Calculated properties

amorphous InZnO_x (In/Zn = 2/1), In atom (bonded to 5 O; to 4 O without the defect; 2.83 Å from the defect) at interstitial H (charge -1; as a hydroxyl; nearest metals In at 2.6 Å, In at 2.8 Å, In at 2.8 Å, In at 2.8 Å and In at 3.2 Å)
functional: LAK on r2SCAN geometries
remark: such values missed their lab check, which had only other elements; a learned potential made the glass; it may ionize in a larger cell; metals trap two of the electrons, and in HSE06 such forms are almost never as stable as charge +1; includes a lasting rearrangement of the glass
QCC C_Q for In-115: -238 MHz

Si(100)-(2×1) surface made up of H–Si–Si–NH2 dimers with all NH2 groups on one side of the row, band of the Si-N stretch of NH2 bonded to Si (4 modes per cell) at the reacting site before the step N-H* + HfCl4 → N-HfCl3* + HCl, slab model with a cell area of 1.2 nm²
functional: rev-vdW-DF2
remark: not checked against measurements
per-cell infrared absorption intensity for light polarized normal to the surface: 38 km/mol

clean wurtzite ZnO(10-10), ordered monolayer of the carboxylic acid C5H10O2 (R-COOH → RCOO* + H*, R = butyl, H* on a surface anion), grafting density 3.98 molecules/nm², 2 per simulation cell
functional: BEEF-vdW on rev-vdW-DF2 geometries
remark: this kind of calculation missed its lab check; such changes were mostly too negative
Φ_coated − Φ_uncoated (step in E_vac at zero band bending): -0.44 eV

α-cristobalite SiO2 (101) with silanol number αOH = 4.9 nm⁻² (single silanols), Al atom (bonded to 2 C and 2 Cl) of intact adsorbed [AlMe2Cl]2, coverage 0.61 × 10¹⁴ cm⁻²
functional: HSE06 ΔSCF on r2SCAN+rVV10 geometries
remark: not checked against measurements; partly dissociated, with a bond stretched by over 18%
core-level Al 2p3/2 binding-energy shift (relative to Al bonded to 2 C and 2 Cl in gaseous [AlMe2Cl]2): -0.84 eV

amorphous In-Ga oxide (In:Ga = 1:5), Ga atom (neighbours O at 1.85, 1.89, 1.93, 1.97 and 2.00 Å; nearest metal Ga at 2.91 Å), defect-free, quenched sample 8
functional: LAK ΔSCF on r2SCAN geometries
remark: not checked against measurements; a learned potential made the glass
Ga 2p core-level shift (CLS) from the mean Ga binding energy in the pristine film: -0.01 eV

copper (Cu) (space group Fm-3m), freestanding 3.1 nm (111) film, slab of 15 atomic layers, ordered O adlayer (9 atoms/nm²) on the top surface, 300 K, transport along [1-21]
functional: RPBE on rescaled r2SCAN geometries
remark: not checked against measurements; functionals differ widely on its moments
ballistic conductance per unit width: 36.7 G₀/nm
ballistic conductance per unit cross-sectional area: 0.893 ×10¹⁵ S/m²
(G_bal/A)/(G_bal/A)_bulk: 0.833
σ/σ_bulk (same constant τ): 0.651
ballistic conductance relative to the clean film along the same crystal direction: 0.867

the reaction Ru(EtCp)(dmpd)* → Ru(cyclo[C(CH2CH3)CCHCHCH])(dmpd)* + H* on Ru(10-15) precovered with 5.9 CO per nm², 1.69 nm² cell, dmpd: 2,4-dimethylpentadienyl
functional: optB88-vdW//rev-vdW-DF2
remark: the same calculation in rev-vdW-DF2 missed its lab check on clean surfaces' barriers; the barrier may be too high, as the path starts above the reactants' lowest state; any barrier to entering the layer is left out
transition-state energy referenced to the vapour-phase reactant: -1.97 eV

pristine Ir(111), C atom (bonded to O and Co, and to Ir of the surface; one of 3 alike) of intact adsorbed Co(CO)3(NO), coverage 0.98 × 10¹⁴ cm⁻²
functional: RPBE ΔSCF on r2SCAN+rVV10 geometries
remark: its lab check passed, but had no case like this; at best metastable, as a reacted form is lower
binding energy of the C 1s photoemission line (zero at the Fermi level, calibrated using one measured line): 285.82 eV

tungsten carbide (WC) (space group P-6m2), WC structure, sheared on the (10-10) plane in the [0001] direction, all other stresses zero
functional: RPBE
remark: not checked against measurements
engineering shear strain γm corresponding to the stress maximum: 14.9 %

tetragonal SrTiO3 (space group I4/mcm), Ir on Ti's site, net spin 1 μB at charge 0 and 0 μB at charge -1
functional: DD-r2SCAN + one-dimensional multiphonon theory with HSE06 coupling
remark: the carrier changes its orbital on the way; depends on the cell's size; may include a distortion of the host itself; such values missed their lab check badly, and real capture can be far faster
electron capture cross-section σn at room temperature via direct multiphonon emission, defect charge q = 0 before capture: 2.1e-17 cm²

ordered Hf0.5Zr0.5O2 (space group Pc), Sc-vacancy pair (Sc_{Hf}–v_{O}), O site, 2 Hf + 1 Zr neighbours at a mean 2.11 Å, net moment 0 μB at charge +1 and 1 μB at charge 0
functional: DD-r2SCAN + one-dimensional multiphonon theory with HSE06 coupling
remark: such values missed their lab check badly, and real capture can be far faster
electron capture cross-section σn at room temperature via direct multiphonon emission, defect charge q = +1 before capture: 3.7e-15 cm²

TaCl5 on freestanding 1L-WS2, molecularly adsorbed at 0.72 per nm²
functional: r2SCAN+rVV10
remark: not checked against measurements
adsorption energy (negative if bound): -0.45 eV

non-crystalline In–Ga–Zn oxide with [In]:[Ga]:[Zn] = 2:1:3, metal with a share of the trapped electrons at an O vacancy holding one H (charge -1; with two electrons trapped on metals)
functional: r2SCAN ΔSCF
remark: not checked against measurements; a learned potential made the glass; without the cell's charged background, about 0.2 eV higher per unit of positive charge; most sites may ionize in a larger cell; some sites aren't minima in HSE06; some sites include a lasting rearrangement of the glass; most sites are probably less stable than at charge +1
Zn 2p XPS binding-energy shift from the element's average in the defect-free film (mean over 10 Zn-occupied sites): 0.00 eV
lowest Zn 2p binding energy shift among 10 Zn sites with respect to the Zn average in the defect-free film: -0.40 eV
Zn 2p BE shift vs. the defect-free film's Zn mean (highest of 10 sites occupied by Zn): 0.56 eV

Ca/Mo co-substituted Pca2₁ ZrO2 (Ca on 6.25% of cation sites, Mo on 6.25% of cation sites), 0 GPa, one Zr28Ca2Mo2O64 quasirandom supercell, spatially uniform +P to −P switching, cross-plane oxygen motion through Pbcm
functional: r2SCAN+rVV10
remark: this method missed its lab check; real films switch at far lower fields
theoretical intrinsic coercivity from the steepest slope of the polarization-reversal path, forward: 13.4 MV/cm
intrinsic switching field from the maximum slope of the energy path, backward: 12.8 MV/cm

B-niobium pentoxide (space group C2/c), interstitial Ag atom (Ag_{i}), chemical potentials referenced to the elemental phases
functional: rev-vdW-DF2 with HSE06 band edges
remark: a lower state may be missing; not checked against measurements
ΔHf (EF = E_VBM + Eg/2): 1.16 eV
most stable charge state with the Fermi level at midgap: 1 e

single Co adatom on hydroxylated monoclinic HfO2(-111), with 2.3 terminal OH and 2.3 bridging OH per nm², not reacted with the substrate
functional: rev-vdW-DF2
remark: the same calculation in r2SCAN+rVV10 missed its lab check
single-atom adsorption strength relative to the gas-phase atom (higher = more strongly bound): 2.41 eV

α-Al2O3 (space group R-3c), Mg on Al's site next to N on O's site, charge -1, spin 1/2, about C1 symmetry
functional: r2SCAN on HSE06 geometries
total aluminum spin population: 0.00 electrons
total magnesium spin population: 0.02 electrons
total nitrogen spin population: 0.83 electrons
total oxygen spin population: 0.15 electrons

an O vacancy near the interface of orthorhombic Hf0.5Zr0.5O2(100) on amorphous Al2O3, 2.3 Å into the amorphous Al2O3 from interface 1, at a site bonded to 3 Al, Fermi level at the VBM of orthorhombic Hf0.5Zr0.5O2, against O2 molecules
functional: HSE06
remark: one site in one model; a lower structure may be missing; not checked against measurements
ΔEf, charge state +2: -1.65 eV

ScF3(100) surface at a six-coordinate site, reaction Sc* + 3 F* + 2 HBr(g) → Sc vacancy + ScFBr2(g) + 2 HF(g) at a top Sc atom (originally bonded to 6 F), in-plane supercell area: 1.62 nm2
functional: rev-vdW-DF2//r2SCAN+rVV10
remark: r2SCAN+rVV10 missed its lab check on which materials etch; includes a rearrangement of the surface; the vacancy's form may be peculiar to r2SCAN+rVV10
net reaction energy per atom removed: 4.64 eV

transition state of the gas-phase silylation Co(EtCp)2 + SiH4 → Co(EtCp)(SiH3) + EtCpH, doublet path; EtCpH: 1-ethylcyclopentadiene
functional: ωB97X-D3(BJ)
length of the forming H–C bond: 1.59 Å
Mayer bond order (MBO) of the H–C bond being formed: 0.35

O-vacancy center plus extra S in the near-interface region of the HfO2/Si(001) structure, d = 0.3 Å from interface 1 (upper Si(001)/a-HfO2 interface) into amorphous HfO2
functional: HSE06
remark: one site in one model
net spin polarization N↑ − N↓ in charge state 0: 0.00 Bohr magnetons
shortest bond length of the S atom, to Si, charge state 0: 2.157 Å
IAO atomic charge of S for the defect in charge state 0: -0.40 e

individual P atom on the (0001) surface of Zr
functional: PBEsol
d(ad–Zr), shortest, most stable site: 2.51 Å
vertical adatom height in the most favourable adsorption site, referenced to the clean surface's outermost atom: 1.49 Å
unsigned Hirshfeld spin moment of the adatom in its ground-state adsorption site: 0.00 Bohr magnetons

the aqueous cleavage of the Si-Si bond of SiH(SiH3)F-SiH3 (a cluster model of silicon) by water (helped by H3PO4), 3 further explicit waters, etchant at 1 mol/L, associative path
functional: LC-ωPBE-D3(BJ)/SMD//B3LYP-D4
remark: this method missed its lab check
Gibbs free energy of activation ΔG‡ at 25 °C for the greatest climb from the reactants or any previously reached minimum: 115.9 kJ/mol
common logarithm of the transition-state theory (TST) rate per bond per second in 1 molar etchant at 25 °C: -7.5

ordered AlSb0.125As0.875 (space group F-43m), interstitial Mo atom (Mo_{i}), ordered phase of the alloy
functional: HSE06
nearest-neighbour Mo–Al distance, charge state +2: 2.62 Å
nearest-neighbour Mo–Al distance, charge state +1: 2.57 Å
nearest-neighbour Mo–Al distance, charge state 0: 2.56 Å

cyclo[C(CH2)CCHCHCH](ads) → cyclo[C(CH)CCHCHCH](ads) + H(ads) on Si-terminated ZrSi2(021), axes ordered c < a < b
functional: rev-vdW-DF2
remark: the barrier may be far too high, as the path may not begin at the reactant's lowest pose
length of the breaking C-H bond in the transition state: 1.78 Å
absolute value of the transition-state imaginary frequency, frozen slab: 978 cm⁻¹
net Bader charge on the adsorbate in the activated complex: -2.06 e
ZPE difference between transition state and initial state: -0.19 eV

ferroelectric LiTaO3 (space group R3c), vanadium (V, which isn't a vacancy) on Ta's site, in the growth that favours it most, with chemical potentials relative to the elements of -6.2 eV for V and -8.15 eV for Ta
functional: r2SCAN with HSE06 band edges
remark: the defect may not keep this charge in a larger cell; not checked against measurements
defect formation energy of the -4 charge state for EF at the valence band edge: 18.00 eV

slab of Ge(111) whose top-layer atoms are each capped with one H, etch step (*Ge)SiHCl2 → *GeH + SiCl2(g) (SiCl2 leaving), lateral cell size: 1.25 nm²
functional: r2SCAN+rVV10
length of the newly formed Ge–H bond in the product: 1.54 Å

transfer of one hydrogen atom from AlH(CH3)2* to the surface, leaving Al(CH3)2*, on NiAl(110) (Al/Ni-terminated, 3.2 preadsorbed PF3/nm²), periodic surface cell of 0.94 square nanometres
functional: r2SCAN+rVV10//rev-vdW-DF2
remark: the same calculation in rev-vdW-DF2 missed its lab check on clean surfaces' barriers
activation barrier relative to the adsorbed reactant: 0.09 eV
Ea of the reverse step, with the products adsorbed apart as the reference: 0.23 eV
transition-state energy referenced to the vapour-phase reactant: -1.85 eV
difference in gas-referenced transition-state energy between the covered and clean surfaces (covered − clean): 0.18 eV

purple plague (AuAl2) (space group Fm-3m), freestanding 0.35 nm (111) film, atomic layers: 3, termination: Al on Au (both faces), unrelaxed first interlayer spacing: 0.87 Å, temperature: 300 K, current direction: [1-21]
functional: RPBE on rescaled r2SCAN geometries
remark: not checked against measurements
ballistic-limit G/W (chemical potential shift Δμ = -0.2 eV): 4.44 G₀/nm
ballistic-limit G/W (chemical potential shift Δμ = -0.1 eV): 4.44 G₀/nm
ballistic-limit G/W (chemical potential shift Δμ = +0.1 eV): 4.20 G₀/nm
ballistic-limit G/W (chemical potential shift Δμ = +0.2 eV): 3.72 G₀/nm

Hf-site In near the a-HfO2/a-InGa3Zn2O8 interface, a-HfO2 side, 2.2 Å from interface 2, site with 6 O nearest neighbors
functional: HSE06
remark: one site in one model; a metastable level; involves a charge at which the stack's own anions bond to each other; this method missed its lab check
defect level (+1/0) above EV of a-InGa3Zn2O8: 1.37 eV
trap level (+1/0) below EC of a-InGa3Zn2O8: 1.49 eV
defect level (+1/0) above EV of a-HfO2: 1.29 eV
trap level (+1/0) below EC of a-HfO2: 4.26 eV

amorphous GaZnO_x (Ga/Zn = 2/1), O atom (bonded to 2 Ga and 1 Zn; 3.77 Å from the defect) at interstitial H (charge -1; as a hydroxyl; nearest metals Zn at 2.3 Å, Ga at 2.4 Å, Ga at 2.5 Å, Zn at 2.6 Å and Ga at 3.3 Å)
functional: LAK on r2SCAN geometries
remark: such values missed their lab check; a learned potential made the glass; it may ionize in a larger cell; metals trap two of the electrons
¹⁷O quadrupolar coupling constant C_Q: 4.75 MHz

Be-doped SiGe (F-43m, 7.3×10²⁰ cm⁻³, 3.12% of Ge sites substituted), neutral dopants arranged periodically in an ordered alloy, fixed undoped r2SCAN cell, without spin-orbit interaction
functional: r2SCAN
remark: the same calculation in HSE06 missed its lab check
calculated shift in bandgap energy from the undoped to the doped crystal (host-like band edges): -0.083 eV